orthorhombic KCuZrSe3 (001) [Cmcm, #63], a half-occupied layer of KCuSe termination above Se
functional: r2SCAN
calculated gap at face: 0.11 eV

cubic GeTe (311), a half-occupied layer of Ge termination above Te
functional: r2SCAN+rVV10
calculated gap at face: 0.12 eV

γ0-Li2ZnSiO4 (10-2), Li termination above O
functional: r2SCAN
calculated gap at face: 4.38 eV

Ba3Zr2O7 [I4/mmm], (100) surface, ending in Ba3Zr2O7 over Ba3Zr2O7
functional: r2SCAN
calculated gap at face: 3.11 eV

monoclinic LaTiF7 (100) [P21/c, #14], F termination above TiF4
functional: r2SCAN
calculated gap at face: 5.11 eV

trigonal SrCd2Sb2 (10-11) [P-3m1, #164], Cd termination above Sb
functional: r2SCAN+rVV10
calculated gap at face: 0.38 eV

orthorhombic Pr3NS3 (101) [Pnma, #62], a half-occupied layer of S termination above a half-occupied layer of S and Pr
functional: r2SCAN
remark: 4f levels left out
calculated gap at face: 1.49 eV

hexagonal ZnS (21-30), ZnS termination above ZnS
functional: r2SCAN
calculated gap at face: 2.78 eV

monoclinic LiDyP4O12 (110) [C2/c, #15], a half-occupied layer of P2O4 termination above O
functional: r2SCAN
remark: 4f levels left out
calculated gap at face: 5.49 eV

gamma-Cu2V2O7 (1-10), Cu2O termination above 3 O
functional: r2SCAN
calculated gap at face: 1.27 eV

BaWS4 [P21/c], (010) surface, ending in S over S and S
functional: r2SCAN+rVV10
calculated gap at face: 2.01 eV

β-In2S3 (110), a half-occupied layer of In termination above In3S6
functional: r2SCAN
calculated gap at face: 1.15 eV

orthorhombic Zr3WN6 (130) [Cmc21, #36], N termination above Zr and N
functional: r2SCAN
calculated gap at face: 1.45 eV

orthorhombic ZnTa2O6 (110) [Imm2, #44], a half-occupied layer of O termination above O and Ta
functional: r2SCAN
calculated gap at face: 3.29 eV

BiF3 [Pnma], (001) surface, ending in F (out of 3 F) over 2 F (out of 3 F) and Bi
functional: r2SCAN
calculated gap at face: 5.05 eV

monoclinic Ga4NbO8 (20-1) [C2/m, #12], O termination above Ga
functional: r2SCAN
calculated gap at face: 0.00 eV

tetragonal BaAgTeF (102) [P4/nmm, #129], AgF termination above Te
functional: r2SCAN+rVV10
calculated gap at face: 1.77 eV

monoclinic LaSbO4 (100) [P21/c, #14], O termination above La
functional: r2SCAN
calculated gap at face: 3.89 eV

Lu2Ru2O7 [Fd-3m], (110) surface, ending in half a plane of O over half a plane of LuRu, half a plane of O and LuRuO3
functional: r2SCAN
calculated gap at face: 0.00 eV

orthorhombic Bi3AlO6 (010) [Cmc21, #36], 2 O termination above O
functional: r2SCAN
calculated gap at face: 3.05 eV

Ba3Al2As4 [Pnma], (011) surface, ending in Ba over As
functional: r2SCAN+rVV10
calculated gap at face: 1.43 eV

orthorhombic NH4BePO4 (110) [Pna21, #33], a half-occupied layer of O termination above 2 H
functional: r2SCAN
calculated gap at face: 4.99 eV

columbite-type NiV2O6 (110), O termination above O and NiV
functional: r2SCAN+U
calculated gap at face: 1.71 eV

C6H4AgN5 [P-1], (021) surface, ending in 2 H (out of AgCNH2) over C2N (out of C3N2H), half a plane of N, half a plane of C, half a plane of N, CNH (out of C3N2H), AgCN (out of AgCNH2) and H
functional: r2SCAN+rVV10
calculated gap at face: 2.88 eV

Ta2MoO6 [C2/m], (110) surface, ending in O over O and Ta
functional: r2SCAN
calculated gap at face: 0.47 eV

monoclinic SnIrS (001) [P21/c, #14], S termination above Sn
functional: r2SCAN
calculated gap at face: 0.00 eV

monoclinic TiSe3 (001) [P21/m, #11], 2 Se termination above Ti
functional: r2SCAN+rVV10
calculated gap at face: 0.18 eV

triclinic C21H13CdNO4 (1-10) [P-1, #2], O (out of O2H) termination above 2 H, CH, OH (out of O2H) and H
functional: r2SCAN+rVV10
calculated gap at face: 2.32 eV

trigonal BaMn2F6 (10-10) [P-31m, #162], a half-occupied layer of BaF2 termination above Mn
functional: r2SCAN+U
calculated gap at face: 3.25 eV

CuSO4 [Pnma], (010) surface, ending in half a plane of O over half a plane of SO2, half a plane of O and Cu
functional: r2SCAN
calculated gap at face: 0.91 eV

rhombohedral Mg2CoCr3S8 (01-12) [R-3m, #166], a half-occupied layer of Cr termination above 2 S
functional: r2SCAN
calculated gap at face: 0.50 eV

cubic WN2 (111) [Fd-3m, #227], a half-occupied layer of N termination above W
functional: r2SCAN
calculated gap at face: 0.18 eV